{"formula": "CrSn2", "sg": "P6222", "case": "-1.5% biaxial strain in the (0001) plane", "xc": "DFT (PBEsol)", "net magnetic moment μ [μ_B/atom]": 0.78}
{"formula": "CrCo3", "sg": "Pmmn", "xc": "DFT-LDA", "net magnetic moment μ [μ_B/atom]": 0.23}